crystal & symmetry & case & functional & remark & result & measured \\
\hline
InAgSiS$_{4}$ & I$\bar{4}$ & - & DFT-r2SCAN & - & volume 24.2 Å³ per atom & - \\
NbLaSi$_{3}$ & P6$_{3}$/mmc & - & DFT-r2SCAN & - & formation energy -0.68 eV per atom & - \\
CoLaSi$_{3}$ & I4mm & - & DFT-r2SCAN & - & magnetic moment 0.00 μB per atom & - \\
CeRb$_{2}$O$_{3}$ & Cmc2$_{1}$ & - & DFT-HSE06 & - & calculated least direct gap 4.04 eV; density 4.55 g/cm³; energy above competing phases 19 meV/atom & CeRb2O3 (high-temperature, α-NaFeO2 type, R-3m): density 4.94 g/cm³ (powder) \\
BiPd$_{6}$Fe & P4/mmm & (001)-oriented surface & DFT-r2SCAN & - & work function 4.22 eV & - \\
V$_{3}$TiO$_{9}$ & Cc & - & DFT-HSE06 & - & calculated band gap 1.68 eV & - \\
thiospinel magnesium thiochromite & - & - & DFT-r2SCAN & - & magnetic moment 0.86 μB per atom & - \\
δ-yttrium(II) hydride & - & (331)-oriented surface & DFT-r2SCAN & - & surface energy 1.12 J/m² & - \\
Ga₄Ge₂NiTb₂ & I4/mmm & - & DFT-r2SCAN & 4f moments left out & magnetic moment 0.00 μB per atom & - \\
NiO & Fm-3m & transition: Néel & HSE06 fit to orders, Monte Carlo & - & Néel temperature by the fit to orders in HSE06 317 K & Néel temperature 530 K (NaCl type) \\
K$_{6}$Li$_{2}$MnMo$_{6}$O$_{24}$·12H$_{2}$O & R$\bar{3}$m & - & r2SCAN+U+rVV10 & - & density 2.93 g/cm³; energy above competing phases 6 meV/atom & - \\
Zn$_{3}$Fe$_{13}$ & Pm$\bar{3}$m & double counting: fixed, bands: r2scan, kelvin: 600 & r2SCAN+DMFT at 600 K with a fixed double counting & - & magnetic ions' share of the states at the poorer edge of the gap by DMFT, taken as 0 if there is no gap or a wide band sets it 0.00 %; mean lasting moment of the Fe atoms by DMFT 1.58 μB & - \\